monoclinic CoRhIrV (P2/m); SevenNet-l3i5 (machine-learned potential); incompressibility: 244 GPa
monoclinic Zr3PbO7 (P2_1/m); DFT (r2SCAN); average volume per atom: 14.9 Å^3/atom
monoclinic gallium diiodide (C2); DFT (PBEsol); calculated minimum direct energy gap: 2.221 eV
triclinic ordered Ta0.5Nb0.5P2 (P1); DFT (r2SCAN); Voigt–Reuss–Hill shear modulus: 116.7 GPa; VRH Young's modulus: 283.6 GPa; ν_H: 0.215; v_L (polycrystal): 6.839 km s⁻¹; aggregate shear-wave velocity V_S: 4.121 km s⁻¹; Debye temperature Θ_D from the average sound velocity: 538.2 K
triclinic In2AlGa3Sb3As3 (P1); SevenNet-l3i5 (machine-learned potential); ΔE_f: -0.22 eV per atom
orthorhombic Cu5IrZr6(010) slab (Cmmm), film 13.6 angstroms in thickness; hybrid DFT (HSE06); work function Φ: 3.69 eV
B2 CuPd (Pm-3m); MS-B86bl (remark: doubtful: the average over energy may be far from the value at the Fermi level itself, and can even change the other way); N(E) within ~0.4 eV of E_F: 1.115 states/eV per atom
monoclinic ordered W0.25Mo0.75STe (Cm); rVV10; calculated largest energy gap near the Fermi level: 0.448 eV; calculated electronic gap between occupied and empty levels: 0.448 eV